r2SCAN+SOC run on Hg4ZnCd5S6Te4 [Cm, No. 8] (remark: doubtful: it includes the strain energy of another functional's geometry) finished: ΔHf = -0.5 eV atom⁻¹
DFT (r2SCAN) run on Sc-Hf-Al compound ScHf3Al8 [P3m1, No. 156], Sn substitutional on Al (SnAl) (site 3 of 4), 1 out of 24 finished: mean density of states in a window of roughly ±0.4 eV centred on EF = 0.364 states/eV per atom
DFT (LDA) run on niobium molybdenum tungsten oxide (Nb2MoWO10) [P-4m2, No. 115] (remark: doubtful: it includes the strain energy of another functional's geometry) finished: ΔHf = -2.6 eV atom⁻¹
DFT (r2SCAN) run on SrPd2AsP3 [Imm2, No. 44] finished: Debye characteristic temperature from elastic data = 294.8 K
hybrid DFT (HSE06) run on barium indium telluride (BaIn2Te4) [I422, No. 97], (100) surface plane, d_slab = 4.2 Å finished: CBM depth below vacuum = 3.4 eV
rVV10 run on Sn3Ge2S5Se5 [P1, No. 1], P substitutional on S (PS) (site 2 of 5), 1 out of 10 (remark: doubtful) finished: substitution energy = 1.7 eV
TM run on Ga7NAs6 [I-4m2] finished: theoretical largest Eg near the Fermi energy = 0.345 eV, theoretical energy separation between the highest filled and lowest empty states = 0.345 eV
hybrid DFT (HSE06) run on Ni-Au-Sn compound NiAuSn6 [R-3, No. 148], (11-20) surface plane, d_slab = 12.7 Å finished: work function = 4.3 eV
DFT (r2SCAN) run on Ni-Cu-Zn compound Ni4Cu4Zn [I4/mmm, No. 139], (001) surface plane, d_slab = 7.1 Å finished: mean density of states in a window of roughly ±0.2 eV centred on EF = 0.992 states/eV per atom
DFT (PBEsol) run on yttrium nickel germanide (YNiGe2) [Cmcm, No. 63], (001) surface plane, d_slab = 8.3 Å finished: work function = 4.1 eV
HLE16 run on In4S2Se3Te, isolated sheet (remark: doubtful) finished: ionization potential (IP) = 7.4 eV
DFT (PBEsol) run on Pt-Ni compound Pt2Ni [I4/mmm, No. 139], (001) surface plane, d_slab = 5.5 Å finished: mean density of states in a window of roughly ±0.2 eV centred on EF = 1.433 states/eV per atom, spin polarization near the Fermi level = -33.06 %, largest local magnetic moment (spin contribution) = 0.850 μ_B, element-resolved orbital moment for the most magnetic element = 0.045 μ_B
optB88-vdW run on Al2AsSb [Pmc21, No. 26], (010) surface plane, d_slab = 7.2 Å finished: ionization potential (IP) = 4.8 eV
MACE-MPA-0 (machine-learned potential) run on strontium calcium oxide (SrCa5O6) [C2/m, No. 12], (010) surface plane, d_slab = 15.4 Å finished: surface energy per unit area = 1.5 J m⁻²
SCAN+rVV10 run on ytterbium gold antimonide (YbAuSb) [P63mc, No. 186], (10-10) surface plane, d_slab = 12.1 Å finished: mean density of states in a window of roughly ±0.2 eV centred on EF = 0.171 states/eV per atom
PET-OMAD-S (machine-learned potential) run on Ag5Se2S [Imm2] finished: G_Hill = 11.89 GPa, isotropic Young's modulus in the Voigt–Reuss–Hill (VRH) scheme = 32.89 GPa, Hill-averaged Poisson ratio = 0.383, polycrystalline longitudinal sound velocity = 2.926 km s⁻¹, polycrystalline shear wave velocity = 1.272 km s⁻¹, Debye characteristic temperature from elastic data = 156.0 K
SCAN+rVV10 run on cesium lanthanum silver iodide (Cs2LaAgI6) [P-3m1, No. 164], (10-10) surface plane, d_slab = 7.2 Å (remark: doubtful: it includes the strain energy of another functional's geometry) finished: surface energy per unit area = 0.1 J m⁻²
hybrid DFT (HSE06) run on GeSi5 [Pmm2, No. 25], B substitutional on Si (BSi) (site 3 of 7), doped with 5% boron finished: theoretical largest Eg near the Fermi energy = 0.779 eV, theoretical energy separation between the highest filled and lowest empty states = 0.000 eV
DFT (r2SCAN) run on In2AlP3 [C222] finished: unit cell dimension a = 5.755 Å, lattice constant b = 17.26 Å, c = 5.762 Å
MS-PBEl run on Rb2HfCl6 [R-3], (0001) surface, 11.6 Å film finished: CBM depth below vacuum = 2.5 eV
hybrid DFT (HSE06) run on yttrium zirconium nitride (Y3Zr2N4) [P-3m1, No. 164], neutral Zr-on-Y antisite (ZrY) (6-fold site), 36-atom cell, μi = μi(pure element) (remark: doubtful: it includes the strain energy of another functional's geometry) finished: E_f = 0.3 eV
MACE-MPA-0 (machine-learned potential) run on niobium selenide (NbSe2) [P63/mmc, No. 194], Zn substitutional on Nb (ZnNb) (site 1 of 2), 1 out of 12 (remark: doubtful: it includes the strain energy of another functional's geometry) finished: substitution energy = 2.3 eV
r2SCAN-L run on Pt-Ag compound Pt4Ag5 [I4/mmm, No. 139] finished: mean density of states in a window of roughly ±0.4 eV centred on EF = 0.650 states/eV per atom
HSE06+D3(BJ) run on Sb4Te2Se [C2/m, No. 12], neutral missing Te atom (VTe) (site 1 of 2), 42-atom simulation cell finished: theoretical energy separation between the highest filled and lowest empty states = 0.000 eV